Computed values

r²SCAN+rVV10//rev-vdW-DF2 gives the reaction Ru(Me-amd)2(CO)2(g) + SiH4(g) → Ru(s) + SiH3N(C(CH3)(NCH3))(CH3)(g) + CH3NHCHCH2(g) + CH2NH(g) + 2 CO(g) (Me-amd: N,N'-dimethylacetamidinate) (remark: this method missed its lab check, putting depositions too far uphill) a thermodynamic driving force as ΔG of reaction at 300 °C, each gas at 1 bar of 0.00 eV.